DFT results

Within LAK on r2SCAN geometries, an O atom (bonded to 2 Ga and 1 Zn; 2.94 Å from the defect) at interstitial H (charge -1; as H on metal; nearest metals Ga at 1.7 Å, Zn at 1.7 Å, Zn at 3.4 Å, In at 3.6 Å and Zn at 3.6 Å) in low-density amorphous InGaZnO4 (4.75 g/cm³) (remark: such values missed their lab check; a learned potential made the glass; usually not the lowest form at this charge; the sign means little, as η is near 1) is found to have an electric quadrupole coupling constant C_Q of the O-17 nucleus of -4.11 MHz.